First-principles data

the reaction CH3OH* + F* → CH3O* + HF* on Rh(111) was studied in harmonic transition-state theory on rev-vdW-DF2 (remark: this method missed its lab check on barriers; a lower minimum lies just before the saddle), where its base-10 logarithm of the per-site forward rate constant in s⁻¹ at 200 °C and unit coverages equals 12.7, its base-10 logarithm of the per-site forward rate constant in s⁻¹ at 300 °C and unit coverages equals 12.8 and its base-10 logarithm of the per-site forward rate constant in s⁻¹ at 400 °C and unit coverages equals 12.8.